Simulation summary

Within hybrid DFT (HSE06), Sr4Au2O [I4/mmm] (remark: doubtful: it includes the strain energy of another functional's geometry) is found to have an E<sub>form</sub> of -1.16 eV/atom.